First-principles data

Crystal; Symmetry; Theory; Remark; E_form [eV/atom]
Ti4P5; I4/m; HSE06; -; -1.02
BaIr2BAs; I4mm; PET-OMat-S (machine-learned potential); -; -0.56
SiSbSe3; R-3; rVV10; -; -0.32
ScTi4Cu; P4/mmm; vdW-DF2; doubtful: it includes the strain energy of another functional's geometry; 0.00